Relaxed structures from a DFT study of interstitial C near the interface of nitrided SiO2 on the polar faces of 4H-SiC

They can include metastable forms and reference structures, such as a clean host or a free molecule. Learned potentials proposed many of the starting structures, and made any amorphous part.

A periodic cell (C84H3N13O62Si122, charge -4), relaxed in r2SCAN:
284
Lattice="11.0972 0 0 -0.4268 11.089 0 -0.4669 -0.38 26.8402" pbc="T T T"
C 7.995 0.691 0.559
C 2.008 2.041 0.739
C 3.286 7.292 0.701
C 0.207 7.937 0.691
C 10.121 2.936 0.815
C 6.345 6.521 0.772
N 4.998 1.379 0.925
C 1.214 5.046 0.87
N 8.368 8.783 0.896
N 5.4 9.563 0.867
N 2.443 10.242 0.945
N 10.539 10.959 0.908
N 7.084 3.603 0.972
N 4.187 4.278 0.988
N 9.245 5.817 1.014
Si 9.722 1.135 1.326
Si 5.025 7.855 1.288
Si 1.992 8.543 1.343
Si 10.041 9.278 1.306
Si 7.096 10.014 1.265
Si 1.568 0.314 1.383
Si 6.684 1.888 1.36
Si 3.747 2.579 1.371
Si 0.755 3.322 1.438
Si 8.769 4.122 1.446
Si 5.839 4.777 1.439
Si 2.942 5.515 1.431
Si 8.049 7.075 1.424
Si 4.141 10.759 1.373
Si -0.161 6.238 1.476
C 9.68 1.127 3.227
C 6.705 1.855 3.249
C 4.989 7.771 3.205
C 1.987 8.494 3.237
C 10.123 9.229 3.216
C 7.128 10.027 3.193
C 1.574 0.372 3.263
C 3.707 2.586 3.265
C 0.742 3.328 3.304
C 8.827 4.082 3.31
C 5.854 4.827 3.305
C 2.876 5.563 3.298
C -0.125 6.284 3.325
C 7.974 7.053 3.291
C 4.139 10.73 3.257
Si 6.275 0.137 3.87
Si 3.286 0.862 3.89
Si 0.298 1.593 3.89
Si 8.404 2.348 3.882
Si 5.425 3.087 3.899
Si 2.455 3.826 3.913
Si 10.542 4.559 3.921
Si 7.557 5.324 3.922
Si 4.582 6.058 3.902
Si 1.587 6.782 3.901
Si 9.686 7.532 3.908
Si 6.702 8.296 3.863
Si 3.707 9.005 3.863
Si 0.719 9.735 3.879
Si 8.841 10.479 3.851
C 6.287 0.129 5.781
C 3.299 0.865 5.79
C 0.311 1.6 5.784
C 8.423 2.342 5.785
C 5.441 3.086 5.791
C 2.457 3.827 5.799
C 10.558 4.561 5.805
C 7.566 5.316 5.807
C 4.587 6.056 5.794
C 1.596 6.782 5.798
C 9.697 7.529 5.798
C 6.704 8.274 5.772
C 3.72 8.996 5.775
C 0.735 9.727 5.779
C 8.847 10.472 5.76
Si 1.588 0.363 6.4
Si 9.7 1.102 6.395
Si 6.716 1.852 6.411
Si 3.735 2.593 6.41
Si 0.743 3.328 6.405
Si 8.841 4.076 6.405
Si 5.858 4.817 6.419
Si 2.883 5.556 6.413
Si -0.12 6.297 6.41
Si 7.985 7.044 6.417
Si 5.004 7.777 6.414
Si 2.015 8.506 6.417
Si 10.124 9.252 6.414
Si 7.138 9.989 6.402
Si 4.15 10.722 6.409
C 1.585 0.364 8.285
C 9.691 1.103 8.281
C 6.709 1.861 8.306
C 3.734 2.602 8.292
C 0.738 3.335 8.291
C 8.832 4.088 8.282
C 5.851 4.82 8.311
C 2.878 5.563 8.296
C -0.13 6.307 8.292
C 7.984 7.045 8.314
C 4.995 7.777 8.31
C 2.007 8.51 8.318
C 10.121 9.259 8.312
C 7.129 9.992 8.301
C 4.142 10.726 8.31
Si -0.116 -0.105 8.94
Si 7.986 0.626 8.936
Si 5 1.366 8.937
Si 2.033 2.081 8.891
Si 10.097 2.838 8.872
Si 7.134 3.592 8.933
Si 4.145 4.328 8.946
Si 1.165 5.092 8.896
Si 9.269 5.806 8.934
Si 6.274 6.548 8.94
Si 8.413 8.773 8.941
Si 5.422 9.498 8.945
Si 3.29 7.283 8.955
Si 0.294 8.023 8.953
Si 2.432 10.233 8.953
C 10.088 2.844 10.725
C -0.11 -0.089 10.849
C 7.986 0.637 10.831
C 4.994 1.375 10.831
C 2.039 2.079 10.752
C 7.138 3.604 10.827
C 1.162 5.111 10.761
C 9.27 5.808 10.837
C 6.274 6.556 10.837
C 8.411 8.788 10.839
C 5.413 9.496 10.846
C 4.145 4.336 10.853
C 3.279 7.279 10.857
C 0.278 8.028 10.861
C 2.422 10.232 10.862
Si 0.731 3.341 11.171
Si 9.703 1.154 11.446
Si 6.702 1.878 11.441
Si 8.865 4.066 11.446
Si 7.99 7.054 11.44
Si 1.598 0.404 11.51
Si 3.699 2.602 11.463
Si 5.865 4.829 11.469
Si 2.841 5.55 11.49
Si -0.12 6.284 11.495
Si 4.981 7.764 11.485
Si 1.985 8.5 11.488
Si 10.117 9.285 11.484
Si 7.116 10.009 11.459
Si 4.135 10.735 11.465
C 0.734 3.32 12.899
C 9.72 1.174 13.345
C 6.68 1.886 13.311
C 7.995 7.061 13.308
C 3.687 2.615 13.365
C 8.9 4.051 13.367
C 5.904 4.834 13.377
C 2.825 5.505 13.421
C -0.13 6.251 13.446
C 4.969 7.73 13.402
C 1.964 8.486 13.378
C 10.11 9.314 13.401
C 7.108 10.014 13.352
C 4.137 10.712 13.357
C 1.593 0.417 13.493
Si 0.354 1.824 13.935
Si 8.402 2.36 13.924
Si 2.22 3.739 13.909
Si -0.375 4.382 13.914
Si 7.655 5.33 13.921
Si 3.684 8.985 13.922
Si 6.246 0.166 13.956
Si 3.333 0.894 13.988
Si 5.418 3.134 13.978
Si 4.555 5.977 14.024
Si 9.676 7.58 13.954
Si 6.693 8.267 13.97
Si 8.803 10.56 13.96
Si 1.565 6.727 14.074
Si 0.717 9.751 14.076
C 0.739 3.297 15.219
O 7.933 5.446 15.543
H 6.699 8.252 15.452
O 3.625 0.982 15.615
O 8.379 2.196 15.571
O 3.491 8.922 15.552
O 8.527 10.742 15.598
N 6.28 0.429 15.703
N 5.382 3.129 15.73
O 4.578 5.742 15.664
N 9.505 7.764 15.675
N 0.745 9.417 15.828
N 1.623 6.779 15.864
Si 7.901 0.767 16.206
Si 5.029 1.5 16.296
H 0.734 3.273 16.309
Si 2.139 8.417 16.293
Si 8.959 6.32 16.439
Si 4.953 4.524 16.691
O 10.328 5.445 16.74
Si -0.614 8.761 16.696
Si 0.604 6.242 17.182
O 3.731 3.98 17.624
O 6.036 5.178 17.73
O 8.155 6.777 17.736
O 0.04 7.678 17.728
O 7.905 0.877 17.787
O 2.611 8.396 17.82
O 9.751 9.657 17.822
O 4.836 1.585 17.893
Si 6.823 6.331 18.54
O 1.155 5.648 18.609
O 2.4 1.967 18.733
Si 3.878 2.71 18.686
O 5.933 7.678 18.738
O 0.187 0.645 18.812
Si 9.972 10.436 19.217
Si 7.604 0.39 19.294
Si 2.448 8.868 19.343
O 1.999 10.418 19.302
O 5.98 10.371 19.321
Si 1.672 0.767 19.477
Si 5.511 8.867 19.763
O 8.513 10.725 19.765
O 7.45 5.77 19.911
Si 0.682 6.376 20.023
O 3.917 8.824 20.006
O 10.138 6.231 20.101
O 1.422 7.842 20.081
O 7.524 1.735 20.164
C 4.496 3.083 20.283
O -0.389 9.804 20.557
Si 8.815 5.496 20.736
O 9.013 3.882 20.851
O 4.49 4.28 21.035
O 1.386 0.892 21.089
O 6.216 8.499 21.16
Si 8.007 2.696 21.387
O 1.18 5.663 21.385
Si 5.202 2.791 21.849
Si 0.244 10.689 21.794
O 6.739 3.398 22.057
O 5.641 1.147 22.188
O 8.564 6.132 22.193
O 7.676 10.406 22.183
O 8.825 1.814 22.487
Si 6.626 9.237 22.526
O 1.351 9.953 22.724
O 10.595 -0.022 22.817
Si 9.041 0.31 23.032
Si 1.373 5.733 22.982
O 4.283 2.886 23.219
O 5.358 9.864 23.279
O 1.999 4.324 23.417
O 2.367 6.92 23.446
O 7.344 8.153 23.444
Si 5.345 0.326 23.519
Si 7.731 6.598 23.476
O 6.385 5.725 23.687
O 3.772 0.259 23.834
O -0.018 6.016 23.759
Si 2.091 10.407 24.109
Si 3.273 3.658 24.151
O 8.652 0.011 24.591
O 4.6 7.38 24.709
O 8.684 6.518 24.756
Si 2.997 7.554 24.789
O 6.151 0.849 24.852
O 4.153 4.799 24.899
Si 5.303 5.922 24.861
O 2.57 9.089 24.885
O 1.548 0.175 25.071
Si 10.158 6.016 25.094
O -0.078 2.123 25.215
O 2.587 2.641 25.208
O 8.269 2.361 25.355
Si 7.617 0.853 25.544
O 9.975 4.446 25.476
Si 1.407 1.659 25.715
Si 9.728 2.892 25.847
O 2.503 6.757 26.117
O -0.292 7.132 26.113
O 6.172 5.933 26.215
H 0.794 4.668 26.621

A periodic cell (C84H3N13O62Si122, charge -3, net moment 1 μB), relaxed in r2SCAN:
284
Lattice="11.0972 0 0 -0.4268 11.089 0 -0.4669 -0.38 26.8402" pbc="T T T"
C 7.995 0.692 0.56
C 2.009 2.042 0.74
C 3.287 7.29 0.701
C 0.207 7.939 0.69
C 10.124 2.937 0.812
C 6.345 6.524 0.773
N 5 1.379 0.928
C 1.214 5.047 0.869
N 8.369 8.785 0.898
N 5.401 9.564 0.867
N 2.445 10.243 0.947
N 10.539 10.963 0.912
N 7.085 3.604 0.972
N 4.188 4.28 0.99
N 9.246 5.818 1.016
Si 9.72 1.139 1.323
Si 5.024 7.857 1.284
Si 1.993 8.543 1.343
Si 10.044 9.279 1.304
Si 7.095 10.015 1.26
Si 1.57 0.314 1.382
Si 6.686 1.89 1.361
Si 3.748 2.58 1.37
Si 0.755 3.326 1.434
Si 8.771 4.122 1.445
Si 5.841 4.777 1.438
Si 2.94 5.516 1.429
Si 8.05 7.077 1.424
Si 4.141 10.758 1.372
Si -0.16 6.239 1.474
C 9.681 1.128 3.226
C 4.99 7.773 3.204
C 1.988 8.496 3.24
C 10.124 9.23 3.215
C 7.128 10.029 3.192
C 1.576 0.374 3.263
C 6.706 1.857 3.252
C 3.708 2.587 3.265
C 0.742 3.329 3.303
C 8.828 4.084 3.31
C 5.856 4.829 3.304
C 2.878 5.564 3.298
C -0.122 6.284 3.325
C 7.977 7.055 3.291
C 4.141 10.73 3.258
Si 6.275 0.139 3.87
Si 3.287 0.864 3.89
Si 0.299 1.593 3.891
Si 8.405 2.35 3.881
Si 5.425 3.088 3.899
Si 2.455 3.826 3.914
Si 10.542 4.561 3.921
Si 7.558 5.326 3.922
Si 4.583 6.059 3.904
Si 1.587 6.785 3.9
Si 9.687 7.534 3.908
Si 6.704 8.295 3.863
Si 3.706 9.006 3.861
Si 0.718 9.737 3.878
Si 8.843 10.479 3.852
C 6.284 0.131 5.782
C 3.296 0.868 5.79
C 0.308 1.603 5.784
C 8.421 2.344 5.785
C 5.438 3.088 5.791
C 2.454 3.83 5.799
C 10.555 4.563 5.805
C 7.563 5.319 5.807
C 4.585 6.059 5.795
C 1.593 6.785 5.799
C 9.695 7.532 5.798
C 6.701 8.277 5.772
C 3.717 8.998 5.775
C 0.732 9.73 5.779
C 8.844 10.475 5.76
Si 1.585 0.365 6.399
Si 9.698 1.104 6.394
Si 6.714 1.854 6.41
Si 3.732 2.596 6.41
Si 0.742 3.33 6.405
Si 8.839 4.078 6.403
Si 5.856 4.82 6.418
Si 2.881 5.558 6.412
Si -0.123 6.299 6.409
Si 7.984 7.046 6.416
Si 5.002 7.779 6.413
Si 2.012 8.508 6.417
Si 10.121 9.255 6.413
Si 7.136 9.992 6.402
Si 4.147 10.725 6.408
C 1.584 0.365 8.284
C 9.69 1.104 8.28
C 6.707 1.861 8.304
C 3.732 2.603 8.292
C 0.737 3.337 8.292
C 8.831 4.087 8.28
C 5.849 4.821 8.31
C 2.878 5.563 8.296
C -0.131 6.307 8.29
C 7.983 7.045 8.313
C 4.994 7.779 8.31
C 2.005 8.511 8.319
C 10.12 9.259 8.311
C 7.129 9.994 8.302
C 4.141 10.726 8.309
Si -0.117 -0.106 8.938
Si 7.984 0.628 8.935
Si 4.999 1.366 8.936
Si 2.032 2.081 8.89
Si 10.096 2.838 8.872
Si 7.133 3.592 8.931
Si 4.144 4.327 8.944
Si 1.163 5.094 8.895
Si 9.268 5.805 8.932
Si 6.273 6.548 8.939
Si 8.412 8.773 8.94
Si 5.421 9.498 8.945
Si 3.288 7.283 8.955
Si 0.292 8.023 8.952
Si 2.43 10.234 8.952
C 10.086 2.841 10.725
C -0.112 -0.092 10.848
C 7.985 0.635 10.831
C 4.992 1.371 10.83
C 2.038 2.075 10.752
C 7.136 3.601 10.825
C 1.16 5.108 10.759
C 9.269 5.804 10.836
C 6.272 6.553 10.835
C 8.409 8.785 10.838
C 5.411 9.493 10.846
C 4.143 4.333 10.853
C 3.278 7.276 10.858
C 0.276 8.024 10.861
C 2.42 10.23 10.863
Si 0.729 3.338 11.168
Si 9.703 1.151 11.445
Si 6.701 1.875 11.44
Si 8.863 4.064 11.444
Si 7.989 7.051 11.438
Si 1.594 0.401 11.509
Si 3.698 2.6 11.461
Si 5.864 4.826 11.466
Si 2.838 5.548 11.489
Si -0.121 6.28 11.494
Si 4.981 7.763 11.483
Si 1.982 8.497 11.488
Si 10.116 9.283 11.482
Si 7.114 10.007 11.458
Si 4.134 10.732 11.465
C 0.734 3.325 12.895
C 9.721 1.173 13.344
C 6.681 1.888 13.309
C 7.995 7.062 13.305
C 3.686 2.615 13.363
C 8.899 4.052 13.365
C 5.903 4.838 13.374
C 2.825 5.507 13.422
C -0.13 6.253 13.447
C 4.969 7.732 13.401
C 1.964 8.488 13.376
C 10.109 9.315 13.399
C 7.108 10.015 13.35
C 4.137 10.714 13.356
C 1.593 0.419 13.494
Si 0.355 1.83 13.927
Si 8.402 2.361 13.926
Si 2.22 3.74 13.908
Si -0.376 4.383 13.913
Si 7.655 5.332 13.92
Si 3.682 8.987 13.924
Si 6.248 0.168 13.954
Si 3.333 0.895 13.992
Si 5.418 3.137 13.975
Si 4.556 5.979 14.026
Si 9.674 7.582 13.957
Si 6.695 8.268 13.97
Si 8.802 10.56 13.96
Si 1.565 6.731 14.076
Si 0.717 9.751 14.076
C 0.739 3.301 15.215
O 7.932 5.449 15.541
H 6.699 8.256 15.451
O 3.629 0.987 15.618
O 8.382 2.197 15.572
O 3.49 8.928 15.552
O 8.532 10.743 15.597
N 6.285 0.431 15.701
N 5.385 3.133 15.727
O 4.583 5.748 15.665
N 9.501 7.768 15.675
N 0.742 9.42 15.826
N 1.625 6.783 15.863
Si 7.906 0.767 16.207
Si 5.037 1.504 16.291
H 0.731 3.278 16.305
Si 2.137 8.421 16.294
Si 8.96 6.32 16.439
Si 4.962 4.528 16.688
O 10.331 5.447 16.731
Si -0.618 8.764 16.698
Si 0.604 6.245 17.182
O 3.739 3.981 17.625
O 6.042 5.169 17.735
O 8.16 6.771 17.739
O 0.038 7.68 17.727
O 7.906 0.876 17.788
O 2.609 8.401 17.82
O 9.749 9.662 17.824
O 4.848 1.596 17.891
Si 6.828 6.327 18.543
O 1.155 5.649 18.608
Si 3.878 2.707 18.669
O 5.935 7.673 18.735
O 0.201 0.644 18.814
O 2.415 1.973 18.783
Si 9.978 10.439 19.22
Si 7.607 0.389 19.295
Si 2.453 8.865 19.346
O 2.013 10.42 19.311
O 5.988 10.364 19.322
Si 1.675 0.757 19.495
Si 5.515 8.859 19.763
O 8.524 10.745 19.774
O 7.451 5.766 19.916
Si 0.683 6.375 20.025
O 3.922 8.818 20.005
O 10.14 6.227 20.103
O 1.423 7.841 20.082
O 7.502 1.736 20.163
C 4.506 3.099 20.285
O -0.384 9.802 20.557
Si 8.818 5.493 20.739
O 9.011 3.877 20.85
O 4.514 4.294 20.965
O 1.391 0.884 21.105
O 6.218 8.489 21.159
Si 8.01 2.691 21.384
O 1.185 5.662 21.387
Si 0.243 10.677 21.803
Si 5.211 2.764 21.858
O 6.734 3.388 22.054
O 5.626 1.135 22.197
O 8.567 6.122 22.198
O 7.665 10.404 22.182
O 8.822 1.806 22.483
Si 6.624 9.227 22.526
O 1.349 9.942 22.734
O 10.59 -0.033 22.819
Si 9.038 0.302 23.03
Si 1.367 5.741 22.985
O 4.255 2.91 23.183
O 5.353 9.85 23.282
O 1.986 4.332 23.433
O 2.369 6.922 23.448
O 7.346 8.148 23.444
Si 5.341 0.307 23.529
Si 7.732 6.593 23.479
O 6.386 5.719 23.688
O 3.768 0.257 23.842
O -0.025 6.029 23.757
Si 2.088 10.4 24.118
Si 3.264 3.663 24.152
O 8.651 0.007 24.59
O 4.601 7.373 24.717
O 8.679 6.516 24.764
Si 2.998 7.551 24.792
O 6.15 0.846 24.853
O 4.16 4.788 24.903
Si 5.306 5.916 24.864
O 2.576 9.086 24.897
O 1.545 0.168 25.079
Si 10.155 6.019 25.093
O -0.075 2.124 25.213
O 2.595 2.631 25.204
O 8.271 2.359 25.355
Si 7.619 0.851 25.541
O 9.98 4.448 25.476
Si 1.408 1.656 25.713
Si 9.731 2.893 25.842
O 2.502 6.751 26.12
O -0.291 7.133 26.115
O 6.176 5.927 26.218
H 0.794 4.67 26.62

A periodic cell (C84H3N13O62Si122, charge -2), relaxed in r2SCAN:
284
Lattice="11.0972 0 0 -0.4268 11.089 0 -0.4669 -0.38 26.8402" pbc="T T T"
C 7.985 0.691 0.548
C 2.01 2.044 0.734
C 3.284 7.287 0.704
C 0.205 7.939 0.691
C 10.12 2.935 0.806
C 6.343 6.521 0.773
N 4.998 1.377 0.923
C 1.212 5.048 0.87
N 8.367 8.784 0.896
N 5.397 9.562 0.866
N 2.442 10.243 0.947
N 10.537 10.963 0.908
N 7.084 3.604 0.969
N 4.185 4.279 0.987
N 9.245 5.819 1.014
Si 9.718 1.136 1.318
Si 5.022 7.854 1.286
Si 1.99 8.543 1.343
Si 10.041 9.28 1.303
Si 7.092 10.01 1.259
Si 1.568 0.315 1.379
Si 6.681 1.892 1.358
Si 3.748 2.58 1.37
Si 0.752 3.325 1.432
Si 8.769 4.125 1.442
Si 5.838 4.776 1.439
Si 2.937 5.513 1.433
Si 8.049 7.075 1.423
Si 4.137 10.756 1.372
Si -0.162 6.241 1.475
C 9.677 1.128 3.221
C 6.704 1.856 3.248
C 4.988 7.772 3.204
C 1.986 8.495 3.239
C 10.122 9.231 3.215
C 7.125 10.028 3.19
C 1.573 0.374 3.261
C 3.707 2.587 3.264
C 0.74 3.329 3.3
C 8.826 4.083 3.307
C 5.853 4.827 3.304
C 2.876 5.562 3.3
C -0.124 6.284 3.325
C 7.976 7.055 3.29
C 4.139 10.73 3.257
Si 6.273 0.139 3.872
Si 3.284 0.864 3.891
Si 0.296 1.595 3.889
Si 8.403 2.35 3.882
Si 5.423 3.088 3.899
Si 2.452 3.826 3.915
Si 10.541 4.56 3.922
Si 7.556 5.326 3.922
Si 4.581 6.059 3.905
Si 1.586 6.784 3.903
Si 9.686 7.535 3.908
Si 6.701 8.295 3.863
Si 3.705 9.006 3.863
Si 0.717 9.737 3.878
Si 8.839 10.48 3.851
C 6.281 0.134 5.782
C 3.294 0.87 5.79
C 0.305 1.605 5.783
C 8.417 2.346 5.785
C 5.436 3.09 5.791
C 2.451 3.832 5.8
C 10.553 4.565 5.805
C 7.561 5.321 5.806
C 4.583 6.061 5.796
C 1.591 6.787 5.8
C 9.693 7.534 5.798
C 6.699 8.28 5.773
C 3.715 9 5.776
C 0.73 9.732 5.779
C 8.841 10.477 5.759
Si 1.584 0.368 6.399
Si 9.694 1.107 6.394
Si 6.711 1.856 6.411
Si 3.73 2.598 6.41
Si 0.739 3.332 6.407
Si 8.836 4.08 6.404
Si 5.854 4.822 6.419
Si 2.879 5.561 6.413
Si -0.125 6.301 6.41
Si 7.982 7.048 6.417
Si 4.999 7.782 6.415
Si 2.01 8.511 6.419
Si 10.12 9.257 6.413
Si 7.133 9.995 6.403
Si 4.144 10.727 6.409
C 1.583 0.366 8.284
C 9.69 1.105 8.279
C 6.706 1.863 8.305
C 3.732 2.604 8.293
C 0.736 3.338 8.293
C 8.829 4.089 8.281
C 5.848 4.822 8.311
C 2.877 5.564 8.297
C -0.133 6.309 8.291
C 7.982 7.046 8.314
C 4.992 7.78 8.311
C 2.005 8.513 8.322
C 10.119 9.261 8.312
C 7.127 9.996 8.303
C 4.14 10.728 8.311
Si -0.117 -0.104 8.938
Si 7.985 0.629 8.935
Si 4.998 1.367 8.937
Si 2.032 2.081 8.89
Si 10.094 2.839 8.871
Si 7.132 3.593 8.932
Si 4.143 4.329 8.945
Si 1.163 5.096 8.894
Si 9.267 5.806 8.932
Si 6.272 6.55 8.94
Si 8.412 8.774 8.94
Si 5.42 9.5 8.946
Si 3.287 7.283 8.956
Si 0.291 8.024 8.953
Si 2.43 10.236 8.954
C 10.085 2.841 10.724
C -0.111 -0.092 10.848
C 7.987 0.636 10.833
C 4.992 1.371 10.833
C 2.039 2.074 10.753
C 7.136 3.601 10.827
C 1.16 5.11 10.758
C 9.269 5.805 10.837
C 6.273 6.553 10.837
C 8.41 8.785 10.839
C 5.412 9.494 10.848
C 4.143 4.333 10.855
C 3.277 7.277 10.862
C 0.276 8.024 10.864
C 2.421 10.232 10.868
Si 0.729 3.339 11.163
Si 9.705 1.151 11.444
Si 6.701 1.876 11.441
Si 8.864 4.066 11.442
Si 7.988 7.053 11.439
Si 1.592 0.401 11.51
Si 3.7 2.602 11.462
Si 5.864 4.827 11.468
Si 2.839 5.548 11.489
Si -0.122 6.282 11.495
Si 4.982 7.763 11.486
Si 1.982 8.499 11.491
Si 10.116 9.284 11.483
Si 7.116 10.007 11.46
Si 4.137 10.734 11.468
C 0.735 3.33 12.89
C 9.724 1.176 13.346
C 6.684 1.889 13.311
C 7.995 7.064 13.307
C 3.687 2.617 13.368
C 8.9 4.055 13.363
C 5.904 4.84 13.376
C 2.825 5.511 13.426
C 4.968 7.736 13.405
C 1.965 8.492 13.38
C 10.109 9.318 13.4
C 7.109 10.017 13.353
C 4.137 10.719 13.363
C 1.594 0.422 13.501
C -0.13 6.257 13.451
Si 0.357 1.839 13.919
Si 8.405 2.364 13.93
Si 2.219 3.743 13.903
Si -0.375 4.387 13.911
Si 7.657 5.334 13.921
Si 3.682 8.991 13.931
Si 6.252 0.17 13.958
Si 3.335 0.898 14.007
Si 5.423 3.138 13.974
Si 4.556 5.981 14.027
Si 9.673 7.586 13.963
Si 6.696 8.27 13.973
Si 8.803 10.562 13.96
Si 1.566 6.736 14.083
Si 0.716 9.752 14.079
C 0.739 3.306 15.21
O 7.939 5.45 15.54
H 6.701 8.258 15.455
O 3.638 0.993 15.635
O 8.389 2.201 15.575
O 3.487 8.94 15.558
O 8.542 10.747 15.599
N 6.294 0.432 15.706
N 5.392 3.132 15.726
O 4.582 5.745 15.668
N 9.497 7.773 15.681
N 0.735 9.428 15.832
N 1.628 6.795 15.87
Si 7.916 0.77 16.21
Si 5.053 1.507 16.297
H 0.729 3.284 16.3
Si 2.134 8.435 16.301
Si 8.968 6.317 16.44
Si 4.972 4.526 16.682
O 10.344 5.449 16.72
Si -0.625 8.771 16.705
Si 0.607 6.254 17.185
O 3.753 3.967 17.625
O 6.064 5.146 17.724
O 0.032 7.686 17.734
O 7.915 0.884 17.793
O 8.18 6.748 17.753
O 2.599 8.427 17.828
O 9.743 9.677 17.833
O 4.889 1.605 17.91
Si 6.838 6.307 18.539
O 1.156 5.651 18.608
Si 3.934 2.725 18.685
O 5.951 7.657 18.709
O 0.279 0.633 18.809
O 2.501 1.985 18.934
Si 10.01 10.459 19.218
Si 7.625 0.392 19.298
O 6.039 10.336 19.329
Si 2.477 8.852 19.367
O 2.073 10.419 19.384
Si 1.721 0.744 19.555
O 9.008 -0.246 19.801
Si 5.543 8.829 19.751
O 7.449 5.753 19.922
Si 0.693 6.367 20.03
O 3.954 8.79 20.005
O 10.147 6.215 20.115
O 1.441 7.83 20.095
O 7.433 1.736 20.177
C 4.556 3.369 20.3
O 4.453 4.627 20.5
O -0.368 9.789 20.548
Si 8.818 5.493 20.744
O 8.986 3.869 20.861
O 6.248 8.445 21.144
O 1.385 0.867 21.154
Si 8.006 2.677 21.387
O 1.189 5.648 21.394
Si 0.236 10.643 21.817
Si 5.228 2.652 21.872
O 5.5 1.046 22.132
O 6.706 3.328 22.092
O 8.564 6.11 22.207
O 7.613 10.41 22.18
O 8.814 1.783 22.474
Si 6.615 9.192 22.513
O 10.565 -0.083 22.817
O 1.335 9.907 22.755
Si 9.023 0.276 23.027
Si 1.346 5.751 22.994
O 4.211 3.009 23.073
O 5.315 9.791 23.25
O 7.35 8.143 23.45
Si 5.308 0.234 23.519
O 1.948 4.342 23.474
Si 7.73 6.584 23.487
O 2.36 6.922 23.451
O 6.383 5.708 23.686
O -0.048 6.051 23.752
O 3.748 0.24 23.863
Si 3.245 3.671 24.147
Si 2.064 10.374 24.139
O 8.65 -0.014 24.59
O 4.596 7.356 24.716
O 6.167 0.838 24.772
O 8.665 6.511 24.78
Si 2.994 7.537 24.799
O 4.169 4.762 24.904
Si 5.305 5.903 24.866
O 2.576 9.074 24.92
O 1.522 0.151 25.089
Si 10.147 6.022 25.099
O -0.068 2.131 25.207
O 2.619 2.585 25.165
O 8.272 2.348 25.34
Si 7.617 0.842 25.526
O 9.978 4.446 25.469
Si 1.409 1.648 25.708
Si 9.73 2.891 25.835
O 2.505 6.73 26.123
O -0.292 7.133 26.117
O 6.173 5.918 26.219
H 0.792 4.673 26.62
